compound  space group  case  theory  remark  result
K2NaH3  P-3m1  -  r2SCAN meta-GGA  -  Na NQCC (absolute value) 1.37 MHz; max. NQR freq. (Na) 0.685 MHz
Ti₄ZnIn₃ intermetallic  P4/mmm, No. 123  -  r2SCAN meta-GGA  -  bulk modulus B 103 GPa
TaNiRhIr intermetallic  Pmmm, No. 47  -  r2SCAN meta-GGA  -  reflectivity at 450 nm 63 %; reflectivity at 550 nm 61 %; reflectivity at 633 nm 59 %; reflectivity at 650 nm 58 %
Mn₂PdPt intermetallic  I4/mmm, No. 139  -  r2SCAN meta-GGA  -  unscreened plasma frequency 2.69 eV; RMS Fermi velocity 6.41 ×10⁵ m/s; λ × ρ_0 45.4 ×10⁻¹⁶ Ω m²; smallest principal plasma frequency 2.55 eV; ω_p,max 2.76 eV; ρ_0λ along the best axis 43.4 ×10⁻¹⁶ Ω m²
Ag₃SiS₄  I-42m, No. 121  -  r2SCAN meta-GGA  -  formation enthalpy -0.36 eV atom⁻¹
RbLiSnTe₂ (rubidium lithium tin telluride)  C2/m, No. 12  -  r²SCAN+rVV10  -  formation enthalpy -0.85 eV atom⁻¹
hydrazine borane (BN₂H₇)  -  -  r²SCAN+rVV10  -  electron effective mass along [010] 0.55 m_0; m_e* along a 0.86 m_0; electron effective mass along c 1.0 m_0
Sr₂Ni₃RhSn₄ intermetallic  P-4m2, No. 115  Sn-119 Moessbauer spectrometry  r2SCAN meta-GGA  -  ⟨δ⟩ relative to CaSnO₃ or SnO₂ 1.78 mm/s
SnRb₂I₂Cl₂  I4/mmm, No. 139  -  r²SCAN+rVV10  -  m_e* 0.34 m_0
Sc₂CoPd intermetallic  P4/mmm, No. 123  -  r2SCAN meta-GGA  -  density of states at the Fermi level 0.48 per eV per atom
Pd₃Sb (palladium antimonide)  Pmmn, No. 59  -  r2SCAN meta-GGA  -  lightness (L*) 78; colour parameter a* 0.00; CIE b* 7; colour coordinate C* (CIELAB) 7
TaTeSe  P2₁/m, No. 11  -  r²SCAN+rVV10  -  calculated bandgap energy 0.00 eV
cubic Mn₇NaO₁₂  -  -  r²SCAN+U  -  volume magnetization μ_0M 1.54 T; electron spin polarisation at ε_F 100 %
AgAu₆Zn₄ intermetallic  I-42m, No. 121  -  r2SCAN meta-GGA  -  ħω_p (intraband, unscreened) 5.45 eV; −ε′/ε″ (633 nm) 1.6; solar absorptivity of the opaque material 18 %; T_lum (film thickness 10 nm) 25 %; width of the hyperbolic region 0.00 eV; absorptive part ε_2 of the interband dielectric function averaged from 800 to 2500 nm 85
Rh₇Pt₂ intermetallic  P-31m, No. 162  -  r2SCAN meta-GGA  -  bulk modulus B 281 GPa
YRhPd₂B (yttrium rhodium palladium boride)  P4/mmm, No. 123  -  r2SCAN meta-GGA  -  formation enthalpy -0.72 eV atom⁻¹
KBr₂F₁₁  I4/mcm, No. 140  -  r2SCAN meta-GGA  -  average volume per atom 17.6 Å3/atom
ordered La₄Sb₁.₅P₁.₅  C2, No. 5  -  r²SCAN+rVV10  -  ρ × λ (worst axis) 51.0 ×10⁻¹⁶ Ω m²; degree of spin polarization of the current -12 %
Li₂BaV₂O₇ (lithium barium vanadium oxide)  R32, No. 155  -  r2SCAN meta-GGA  -  minimum V–O interatomic distance 1.69 Å; minimum Li–O interatomic distance 1.86 Å; minimum Ba–O interatomic distance 2.71 Å
Ti₂Sn intermetallic  I4/mmm, No. 139  -  r2SCAN meta-GGA  -  ε″ (interband, 0.5 eV) 35; ε″ (interband, 0.75 eV) 37; ε″ (interband, 1 eV) 45; ε″ (interband, 1.25 eV) 35; ε″ (interband, 1.5 eV) 28; ε″ (interband, 2 eV) 21
Sc₇Au₃N₂ (scandium gold nitride)  Cmmm, No. 65  -  r2SCAN meta-GGA  -  lightness (L*) 72; colour parameter a* -5; CIE b* 5; colour coordinate C* (CIELAB) 7
Ba4TeSe2S  Imma  -  r²SCAN+rVV10  -  G-modulus 22.7 GPa; E 57.1 GPa; Poisson ratio (ν) 0.26; mass per unit volume 4.86 g/cm^3; bulk modulus (K) 39.3 GPa; universal anisotropy factor A_U 1.2
Fe₃Pt₄Ag intermetallic  P4/mmm, No. 123  -  r2SCAN meta-GGA  -  ε″ (interband, 0.5 eV) 45; ε″ (interband, 0.75 eV) 28; ε″ (interband, 1 eV) 26; ε″ (interband, 1.25 eV) 24; ε″ (interband, 1.5 eV) 27; ε″ (interband, 2 eV) 26
NdPaO₄ (neodymium protactinium oxide)  R-3m, No. 166  -  HSE06 hybrid DFT  4f levels left out  calculated bandgap energy 5.00 eV
PtTiO4  I41md  -  r2SCAN meta-GGA  -  effective hole mass parallel to the ab plane 1.6 m_0; effective mass of holes in the c direction 1.5 m_0
SnGe  P63mc  -  r2SCAN meta-GGA  -  density of states at the Fermi level 0.010 per eV per atom
Ca₅Pt₂Ag₂ intermetallic  Cmce, No. 64  -  r2SCAN meta-GGA  -  lightness (L*) 77; colour parameter a* -2; CIE b* 6; colour coordinate C* (CIELAB) 6
ScMnPd2  P4/mmm  -  r2SCAN meta-GGA  -  Sc-site V_zz -1.03 ×10²¹ V/m²; quadrupole asymmetry parameter for scandium 0.00; Sc NQCC (absolute value) 5.49 MHz; max. NQR freq. (Sc) 1.18 MHz; Mn-site V_zz -1.94 ×10²¹ V/m²; quadrupole asymmetry parameter for manganese 0.00
Sc₅Mg₄Al intermetallic  P4/mmm, No. 123  -  r2SCAN meta-GGA  -  abs. cross section per particle volume (small sphere in water, 400–700 nm) 22 μm²/μm³; abs. cross section per particle volume (small sphere in water, 700–1350 nm) 6.1 μm²/μm³
Sr₄CuGa₃ intermetallic  Pmm2, No. 25  -  r2SCAN meta-GGA  -  width of the hyperbolic region 0.00 eV; absorptive part ε_2 of the interband dielectric function averaged from 800 to 2500 nm 25
3R beta-CuSCN  R3m  -  r2SCAN meta-GGA  -  m_e* 1.70 m_0
C₁₂H₁₉CuN₅O₂S  P-1, No. 2  -  r²SCAN+rVV10  -  hull distance 261 meV per atom; cohesive energy (E_coh) 4.44 eV atom⁻¹; mass per unit volume 1.67 g/cm^3